First-principles data

Fe on Si's site in α-quartz SiO2 (P3221) was studied in DD-RSH-CAM, where its nearest-neighbor Fe-O distance (charge state -1) equals 1.82 angstrom, its off-center displacement of Fe (charge state -1) equals 0.15 angstrom, its nearest-neighbor Fe-O distance (charge state -2) equals 1.94 angstrom and its off-center displacement of Fe (charge state -2) equals 0.21 angstrom.

A Zn atom (bonded to 4 O at 1.88 to 2.23 Å) in amorphous InGaZnO4 cooled from the melt at 3 K/ps (undefected host, quenched structure no. 8) was studied in LAK on r²SCAN geometries (remark: such values missed their lab check; a learned potential made the glass), where its ⁶⁷Zn NQCC (C_Q) equals 31.5 MHz.